indium gallium zinc oxide [R3m], erbium-on-gallium substitution, direction-averaged, ordered cell, neutral charge state, n_def = 1×10^20 cm^-3 | PBEsol (partly with r2SCAN force constants) + T-matrix and Boltzmann transport (remark: the same calculation in r2SCAN missed its lab check; the real, disordered material conducts heat much less well) | lattice thermal conductivity κ_L at 200 K 30.6 W/m·K | lattice thermal conductivity κ_L at 400 K 13.9 W/m·K | lattice thermal conductivity κ_L at 600 K 9.02 W/m·K
amorphous SiO2 surface with an OH density of 4.1 nm⁻², inhibitor layer of HCOOH (bound by HCOOH + OH* → CHO2* + H2O), surface cell area 1.45 nm² | optB88-vdW//r2SCAN+rVV10 (remark: r2SCAN+rVV10 missed its lab check on layers' densities and losses; one patch of a glass that a learned potential made; the full layer is unfavourable at 200 °C and 100 Pa; the slab has a lower form) | coverage-dependent reaction energy per added molecule (3.4 to 4.1 molecules per nm²) 0.41 eV